Simulation summary

[HSE06-D3//r2SCAN+rVV10] HfF4 adsorbed on amorphous SiO2 with 4.1 F per nm², coverage 0.69 per nm², intact (remark: not checked against measurements; one small patch, and a learned potential made the glass; the surface is metastable, as it has a lower form): electronic adsorption energy ΔE_ads, exothermic negative = -0.53 eV
[rev-vdW-DF2//r2SCAN+rVV10] CH3I on the hydroxylated (0001) face of alpha-phase Al2O3 bearing 15.3 bridging OH nm⁻², molecular adsorbate, areal density 0.73 nm⁻² (remark: not checked against measurements): electronic adsorption energy ΔE_ads, exothermic negative = -0.41 eV
[r2SCAN+rVV10] adsorbed Cl2 on the hydroxylated (-111) surface of monoclinic HfO2, with 2.3 terminal and 2.3 bridging OH groups per nm², molecular adsorbate, areal density 0.76 nm⁻² (remark: not checked against measurements): electronic adsorption energy ΔE_ads, exothermic negative = -0.76 eV
[r2SCAN+rVV10] NH3 adsorbed on bare RuO2(110), coverage 0.85 per nm², intact (remark: this method missed its lab check; the slab's magnetism is unchecked; the slab's magnetism is probably much exaggerated): electronic adsorption energy ΔE_ads, exothermic negative = -1.95 eV
[RPBE//rev-vdW-DF2] adsorbed HN(CH3)2 on Co/Si-terminated CoSi(100) (remark: the same calculation in rev-vdW-DF2 missed its lab check): adsorbate binding energy (negative = attractive) = -0.66 eV, reaction energy to form it from the gases CH4, NH3 and H2 = 1.53 eV
[RPBE-D3//r2SCAN+rVV10] trifluoroacetylacetone (enol) adsorbed on bare Ge(100), with buckled dimers (p(2×2)), molecular adsorbate, areal density 0.78 nm⁻² (remark: the same calculation in r2SCAN+rVV10 missed its lab check): electronic adsorption energy ΔE_ads, exothermic negative = -0.90 eV
[r2SCAN+rVV10//rev-vdW-DF2] CO2 adsorbed on Hf/N-terminated HfN(100) (remark: the same calculation in rev-vdW-DF2 missed its lab check; the program warned about an electronic state): adsorbate binding energy (negative = attractive) = -2.14 eV, reaction energy to form it from the gases H2O, CH4 and H2 = 0.18 eV
[r2SCAN+rVV10//rev-vdW-DF2] CH2CHOH/Ru(0001) adsorption system (remark: the same calculation in rev-vdW-DF2 missed its lab check): adsorbate binding energy (negative = attractive) = -1.83 eV, reaction energy to form it from the gases CH4, H2O and H2 = 1.44 eV
[rev-vdW-DF2//r2SCAN+rVV10] AlMe3 adsorbed on hydroxylated bixbyite Y2O3(111), with 3.1 bridging OH per nm², coverage 0.52 per nm², intact (remark: not checked against measurements; counts from the monomer, though the vapour can be largely dimers): electronic adsorption energy ΔE_ads, exothermic negative = -2.38 eV
[vdW-DF2] RuCp2 adsorbed on Mo(110), with half a layer of O in threefold hollows (2×1), molecular adsorbate, areal density 0.89 nm⁻² (remark: not checked against measurements): electronic adsorption energy ΔE_ads, exothermic negative = -0.58 eV
[RPBE//rev-vdW-DF2] CH3Cl* on the N-terminated ε-TaN(10-11) surface (remark: the same calculation in rev-vdW-DF2 missed its lab check): adsorbate binding energy (negative = attractive) = -0.46 eV, reaction energy to form it from the gases CH4, HCl and H2 = 0.48 eV
[RPBE] CH2 adsorbed on the clean RuAl(110) surface, molecular adsorbate, areal density 1.00 nm⁻² (remark: the same calculation in r2SCAN+rVV10 missed its lab check): electronic adsorption energy ΔE_ads, exothermic negative = -3.93 eV
[RPBE-D3//r2SCAN+rVV10] BuPO3H2 adsorbed on Si(100)-(2×1), with one H on each dimer atom, molecular adsorbate, areal density 0.42 nm⁻² (remark: not checked against measurements): electronic adsorption energy ΔE_ads, exothermic negative = -0.59 eV
[ωB97M-V//r2SCAN+rVV10] H2O2 adsorbed on bare AlN(10-10), coverage 1.08 per nm², intact (remark: not checked against measurements; at best metastable, as a reacted form is lower in r2SCAN+rVV10): electronic adsorption energy ΔE_ads, exothermic negative = -1.75 eV
[r2SCAN+rVV10] Al(CH3)2Cl/ZrN(100) (clean surface), molecular adsorbate, areal density 0.73 nm⁻² (remark: this method missed its lab check; counts from the monomer, though the vapour can be largely dimers): electronic adsorption energy ΔE_ads, exothermic negative = -2.92 eV
[RPBE//rev-vdW-DF2] SiHI3 adsorbed on the Si-terminated Mo3Si(110) surface (remark: the same calculation in rev-vdW-DF2 missed its lab check): adsorbate binding energy (negative = attractive) = -0.71 eV, reaction energy to form it from the gases HI, SiH4 and H2 = -2.52 eV
[RPBE-D3//r2SCAN+rVV10] XeF2 precursor or reactant on a fluorinated hexagonal wurtzite ZnO(10-10) surface with 11.9 fluorine atoms per nm², molecular adsorbate, areal density 0.75 nm⁻² (remark: not checked against measurements; the surface is metastable, as it has a lower form; at best metastable, as a reacted form is lower in r2SCAN+rVV10): electronic adsorption energy ΔE_ads, exothermic negative = -0.37 eV
[RPBE-D3//r2SCAN+rVV10] adsorption system of TiI4 on hydroxylated TiO2(001) (anatase), 4.7 terminal OH nm^-2, molecular adsorbate, areal density 0.78 nm⁻² (remark: not checked against measurements; the real surface's reconstruction is left out): electronic adsorption energy ΔE_ads, exothermic negative = -0.30 eV
[RPBE-D3//r2SCAN+rVV10] MoO2Cl2 adsorbed on GaN(0001), with OH on three in four of the top Ga atoms and H2O on the rest, coverage 0.95 per nm², intact (remark: not checked against measurements; the slab has an unscreened polarization field; the surface is metastable, as it has a lower form; a bond of the surface opens): electronic adsorption energy ΔE_ads, exothermic negative = -0.62 eV
[RPBE//rev-vdW-DF2] adsorbed CH2NH on N/Ti-terminated TiN(100) (remark: the same calculation in rev-vdW-DF2 missed its lab check): adsorbate binding energy (negative = attractive) = -0.47 eV, reaction energy to form it from the gases CH4, NH3 and H2 = 1.98 eV
[optB88-vdW//rev-vdW-DF2] N2 on O/Rh(111) at an O precoverage of 9.9 atoms/nm², in-plane cell area 1.01 nm² (remark: the same calculation in rev-vdW-DF2 missed its lab check on clean surfaces; the search may have missed a lower arrangement of the layer): adsorbate binding energy (negative = attractive) = -0.19 eV
[r2SCAN+rVV10//rev-vdW-DF2] CH2CHCHCH2/Ir(111) adsorption system (remark: the same calculation in rev-vdW-DF2 missed its lab check): adsorbate binding energy (negative = attractive) = -2.83 eV, energy of formation from CH4(g) and H2(g) = 2.51 eV
[rev-vdW-DF2] P(CH3)3/Cu(111) adsorption system (remark: this method missed its lab check): adsorbate binding energy (negative = attractive) = -1.46 eV, reaction energy to form it from the gases CH4, PH3 and H2 = -0.12 eV
[vdW-DF2] acetone adsorbed on bare CoSi2(111), ending in a Si-Co-Si trilayer, molecular adsorbate, areal density 0.91 nm⁻² (remark: not checked against measurements; a bond of the surface opens): electronic adsorption energy ΔE_ads, exothermic negative = -0.77 eV